First-principles data

Compound; Space group; Case; Method; Remark; Result
4H-SiC; #186; molybdenum interstitial defect (Mo_{i}), in its lowest form at each charge; HSE06; not checked against measurements; "transition level above the valence band top at a hydrostatic volume change of -1.5% (+1/0) 1.838 eV; transition level above the valence band top at a hydrostatic volume change of +1.5% (+1/0) 1.857 eV; transition level above the valence band top at -2% biaxial strain in the (001) plane (+1/0) 1.887 eV; transition level above the valence band top at +2% biaxial strain in the (001) plane (+1/0) 1.657 eV; transition level above the valence band top at -1% strain under uniaxial stress along [100] in the most favourable orientation (+1/0) 1.800 eV; transition level above the valence band top at +1% strain under uniaxial stress along [100] in the most favourable orientation (+1/0) 1.789 eV"
m-HfO2; -; hydrogen-vacancy pair (H_{i}–V_{Hf}), in its lowest form at each charge; HSE06; not checked against measurements; "transition level above the valence band top at a hydrostatic volume change of -1.5% (-1/-3) 1.849 eV; transition level above the valence band top at a hydrostatic volume change of +1.5% (-1/-3) 1.740 eV; transition level above the valence band top at -2% biaxial strain in the (001) plane (-1/-3) 1.968 eV; transition level above the valence band top at +2% biaxial strain in the (001) plane (-1/-3) 1.697 eV; transition level above the valence band top at +1% strain under uniaxial stress along [100] (-1/-3) 1.747 eV"
InGaZnO4; P2/m; Zn on In's site, with its cations ordered, in its lowest form at each charge; HSE06; "the supercell may bias an open shell's anisotropy; its two charges lie on unlike sites or axes; not checked against measurements"; "transition level above the valence band top at a hydrostatic volume change of -1.5% (0/-1) 0.528 eV; transition level above the valence band top at a hydrostatic volume change of +1.5% (0/-1) 0.529 eV; transition level above the valence band top at -2% biaxial strain in the (001) plane (0/-1) 0.653 eV; transition level above the valence band top at +2% biaxial strain in the (001) plane (0/-1) 0.407 eV; transition level above the valence band top at -1% strain under uniaxial stress along [100] (0/-1) 0.518 eV; transition level above the valence band top at +1% strain under uniaxial stress along [100] (0/-1) 0.540 eV"
α-Al2O3; R-3c; Bi on Al's site, in its lowest form at each charge; HSE06; "the supercell may bias an open shell's anisotropy; not checked against measurements"; "transition level above the valence band top at a hydrostatic volume change of -1.5% (+2/+1) 2.566 eV; transition level above the valence band top at a hydrostatic volume change of +1.5% (+2/+1) 2.508 eV; transition level above the valence band top at -2% biaxial strain in the (001) plane (+2/+1) 2.661 eV; transition level above the valence band top at +2% biaxial strain in the (001) plane (+2/+1) 2.215 eV; transition level above the valence band top at -1% strain under uniaxial stress along [100] (+2/+1) 2.556 eV; transition level above the valence band top at +1% strain under uniaxial stress along [100] (+2/+1) 2.479 eV"
wurtzite AlN; P63mc; interstitial O, in its lowest form at each charge; HSE06; not checked against measurements; "transition level above the valence band top at a hydrostatic volume change of -1.5% (0/-2) 3.336 eV; transition level above the valence band top at a hydrostatic volume change of +1.5% (0/-2) 3.311 eV; transition level above the valence band top at -2% biaxial strain in the (001) plane (0/-2) 3.609 eV; transition level above the valence band top at +2% biaxial strain in the (001) plane (0/-2) 3.074 eV; transition level above the valence band top at -1% strain under uniaxial stress along [100] in the most favourable orientation (0/-2) 3.394 eV; transition level above the valence band top at +1% strain under uniaxial stress along [100] in the most favourable orientation (0/-2) 3.280 eV"